DFT results

When a UMn2Ge2(001) slab (I4/mmm) (Ge-terminated, with Mn beneath) is calculated with r²SCAN, the E_vac − EF is 5.09 eV.

When a Sc3AsSe2(011) slab (Immm) (Sc-terminated, with As beneath) is calculated with r²SCAN, the E_vac − EF is 3.04 eV.

When a Sc4Sb3Se(010) slab (Cmmm) (Sc2SbSe-terminated, with Sc2Sb2 beneath) is calculated with r²SCAN, the E_vac − EF is 3.40 eV.

When a half-Heusler YNiBi(111) slab (Y-terminated, with Ni beneath) is calculated with r²SCAN, the E_vac − EF is 3.11 eV.

We ran r²SCAN on a Zr2Co3Sn2(01-12) slab (R3m) (terminated by 2 Zr, with 2 Co beneath) and found that its E_vac − EF is 3.01 eV.

When a L12 NiPt3(100) slab (NiPt-terminated, with 2 Pt beneath) is calculated with r²SCAN, the E_vac − EF is 5.30 eV.

We ran r²SCAN on an IrCuZn2(001) slab (P4/mmm) (terminated by a half layer of Zn, with IrCu beneath) and found that its E_vac − EF is 4.05 eV.

When a hexagonal Mn3Ga(0001) slab (Mn3Ga-terminated, with Mn3Ga beneath) is calculated with r²SCAN, the E_vac − EF is 4.31 eV.

When a LaPd2Ge(101) slab (Pnma) (La-terminated, with La and Ge beneath) is calculated with r²SCAN, the E_vac − EF is 2.90 eV.

We ran r²SCAN on a VCoP(100) slab (Pnma) (V-terminated, with Co beneath) and found that its E_vac − EF is 3.62 eV.

We ran r²SCAN on a tetragonal trinickel phosphide(101) slab (P-terminated, with Ni beneath) and found that its E_vac − EF is 4.96 eV.

When a ThPS(100) slab (P4/nmm) (ThPS-terminated, with ThPS beneath) is calculated with r²SCAN, the E_vac − EF is 4.20 eV.

We ran r²SCAN on the (001) surface of YPd5As (P4/mmm) (ending in half a plane of As over 2 Pd) and found that its E_vac − EF is 5.16 eV.

When a Cu6Zn3Sn3Se4S8(20-1) slab (Cm) (terminated by Cu2SeS (out of Cu6Se4S2), with Zn3Sn3S6 beneath) is calculated with r²SCAN, the E_vac − EF is 5.41 eV.

When the (100) surface of B2 FeRh (Pm-3m) (ending in half a plane of Fe over Rh) is calculated with r²SCAN, the E_vac − EF is 4.02 eV.

When a Bi3SeS3(001) slab (P21/m) (Bi-terminated, with 2 S beneath) is calculated with r2SCAN+rVV10, the E_vac − EF is 4.33 eV.

We ran r²SCAN on a Ca5MgZn2(110) slab (I4/mcm) (terminated by a half layer of Ca2Mg2, with 2 Ca beneath) and found that its E_vac − EF is 2.82 eV.

When the (110) surface of Ti3W (Fm-3m) (ending in Ti3W over Ti3W) is calculated with r²SCAN, the E_vac − EF is 4.19 eV.

We ran r²SCAN on the (010) surface of Eu8In3 (P-1) (ending in Eu over Eu2In) and found that its E_vac − EF is 2.59 eV.

We ran r²SCAN on a Mn3Co20B6(100) slab (Fm-3m) (terminated by a half layer of Mn, with B beneath) and found that its E_vac − EF is 4.21 eV.

When the (10-11) surface of Ca4NiO6 (R-3c) (ending in half a plane of Ni over O) is calculated with r2SCAN+U, the E_vac − EF is 5.45 eV.

We ran r²SCAN on a beta1-NiZn(001) slab (Zn-terminated, with Ni beneath) and found that its E_vac − EF is 3.89 eV.

We ran r²SCAN on an enargite-type copper selenophosphate(100) slab (CuPSe2-terminated, with Cu2Se2 beneath) and found that its E_vac − EF is 5.52 eV.

When the (001) surface of YPdGa2Al4 (P4/mmm) (ending in half a plane of Y over Ga) is calculated with r²SCAN, the E_vac − EF is 3.56 eV.

When a CaIrIn2Ga2(001) slab (Pmma) (Ca-terminated, with 2 In beneath) is calculated with r²SCAN, the E_vac − EF is 3.47 eV.

We ran r²SCAN on a NiAs-type vanadium monophosphide(10-11) slab (P-terminated, with V beneath) and found that its E_vac − EF is 4.98 eV.

When the (0001) surface of TmCo3B2 (P6/mmm) (ending in TmB2 over 3 Co) is calculated with r²SCAN, the E_vac − EF is 3.26 eV.

We ran r2SCAN+rVV10 on a Na2YbCdSb2(001) slab (Pmc21) (terminated by a half layer of Na, with Yb beneath) and found that its E_vac − EF is 2.61 eV.

When a SrAu6In4(10-10) slab (P-6) (terminated by a half layer of Au, with Au and In beneath) is calculated with r²SCAN, the E_vac − EF is 4.23 eV.

When a TaCo2B(001) slab (P21/c) (Ta-terminated, with B beneath) is calculated with r²SCAN, the E_vac − EF is 3.76 eV.

We ran r²SCAN on a TiCuGa2(001) slab (P4/mmm) (TiCu-terminated, with 2 Ga beneath) and found that its E_vac − EF is 4.07 eV.

When a Ta8CN7(311) slab (Fm-3m) (terminated by a half layer of N, with a half layer of Ta, CN2 (out of CN3) and 4 Ta beneath) is calculated with r²SCAN, the E_vac − EF is 4.13 eV.